First-principles data

According to DFT-PBEsol, HfZr<sub>3</sub>O<sub>8</sub> (space group P-4m2, #115) (+2% biaxial strain in the (001) plane, other dimensions held) has a calculated lowest direct band-gap energy E<sub>dir</sub> of 3.827 eV.

According to HSE06@PBE, SnGeS<sub>4</sub> (space group P-3m1, #164) (+2.25% shear strain between [11-20] and [0001]) has a calculated lowest direct band-gap energy E<sub>dir</sub> of 1.776 eV.

At the PBE0@PBE level, a free-standing 2D crystal of BiSbTe<sub>3</sub> shows a calculated lowest direct band-gap energy E<sub>dir</sub> of 1.960 eV.

At the HSE06@PBE level, AlGa<sub>2</sub>Sb<sub>3</sub> (space group I-4m2, #119) (-3% biaxial strain in the (001) plane) shows a calculated lowest direct band-gap energy E<sub>dir</sub> of 1.255 eV.